First-principles data

When a surface W atom (bonded to 10 W, and to S of the adsorbate; 0.1 Å above the adsorbate-free surface's top heavy atom; one of 2 alike) beside intact adsorbed HexSH on pristine W(110) (at a coverage of 0.88/nm²) is calculated with r2SCAN ΔSCF on r2SCAN+rVV10 geometries (remark: its lab check passed, but had no case like this; at best metastable, as a reacted form is lower), the W 4f7/2 core-level binding energy relative to EF (calibrated against one experimental peak) is 31.19 eV, the binding energy offset of the tungsten 4f7/2 photoemission peak from the substrate's own peak is -0.20 eV, the W 4f7/2 BE shift from the substrate line (initial-state part only) is -0.05 eV and the final-state (screening) contribution to the W 4f7/2 binding energy shift from the substrate line is -0.15 eV.